Calculated properties

Formula	Symmetry	Case	Method	Result
Zr2TiMo3N6	P312	C substituting for N, 1 in 18	DFT-PBEsol	density of states within about 0.4 eV of the Fermi level 0.333 states/eV per atom
In2 N2 Sc1 Y5	I4/mmm	-	DFT-r2SCAN	theoretical band gap 0.00 eV
Ta5Pt	C2/m	(100) surface, 19.3 Å film	DFT-HSE06	work function 4.17 eV
Co2 Si2 Zr1	I4/mmm	-	r2SCAN+rVV10	density of states within about 0.4 eV of the Fermi level 0.484 states/eV per atom
Al7 Co1 Ni3 Rh3	P1	neutral missing nickel atom (next to 8 Al, 2 Ni and 4 Rh), 28-atom simulation cell, with respect to the elemental phases	MACE-MPA-0 (machine-learned potential)	formation energy 1.10 eV
L12 Ag3In	-	magnesium dopant on an indium site, substitution level 1/8	HSE03	density of states within about 0.4 eV of the Fermi level 0.270 states/eV per atom
WB2 (tungsten diboride)	R-3m	neutral boron self-interstitial, simulation box of 36 atoms	DFT-PBEsol	density of states within about 0.4 eV of the Fermi level 0.249 states/eV per atom
Al2 As3 Ga4 P3	P-4m2	-	DFT-r2SCAN	theoretical widest gap near the Fermi level 1.560 eV; theoretical gap between filled and empty levels 1.560 eV